Simulation summary

r2SCAN gives Au7Pd2Ca3 [C2/m] a unit-cell parameter a of 9.588 Å, a unit-cell parameter b of 5.535 Å and a lattice constant c of 9.722 Å. rVV10 predicts that AsP [P3m1] has a unit-cell parameter a of 3.519 Å and a lattice constant c of 4.391 Å. r2SCAN gives a gold dopant on an indium site in rock-salt indium phosphide (1 out of 27) a unit-cell parameter a of 5.484 Å, an average bond length at the dopant site (6 nearest neighbors) of 2.589 Å and a change in average atomic volume of -0.657 %. r2SCAN gives a manganese dopant on a cobalt site (next to 9 Co, 1 Fe and 2 Ni) in Ni2Co7Fe [P-1] (1 out of 21) a unit-cell parameter a of 4.308 Å, a unit-cell parameter b of 4.328 Å, a lattice constant c of 6.557 Å, an average bond length at the dopant site (12 nearest neighbors) of 2.538 Å and a change in average atomic volume of 1.014 %. r2SCAN gives a zinc dopant on a tin site in SnRh2RuSc4 [R-3m] (1 out of 4) a unit-cell parameter a of 4.619 Å, a lattice constant c of 22.94 Å, an average bond length at the dopant site (14 nearest neighbors) of 3.041 Å and a change in average atomic volume of -1.500 %. r2SCAN predicts that a gallium dopant on a magnesium site (4-fold site) in Nb6Mg3O11 [P-3m1] (1 out of 6) has a unit-cell parameter a of 6.035 Å, a lattice constant c of 7.462 Å, an average bond length at the dopant site (4 nearest neighbors) of 1.885 Å and a change in average atomic volume of -0.519 %. r2SCAN gives a zinc dopant on a silver site in Hg7Ag2P8Br6 [C2/m] (1 out of 4) a unit-cell parameter a of 12.85 Å, a unit-cell parameter b of 10.92 Å, a lattice constant c of 8.347 Å, an average bond length at the dopant site (2 nearest neighbors) of 2.603 Å and a change in average atomic volume of 0.351 %. r2SCAN predicts that Ni2SeTe2 [P-1] has a unit-cell parameter a of 6.298 Å, a unit-cell parameter b of 6.472 Å, a lattice constant c of 6.529 Å, a ρ_calc of 7.275 g/cm3, an average nearest-neighbour interatomic distance of 2.425 Å and a shortest nearest-neighbor distance of 2.358 Å.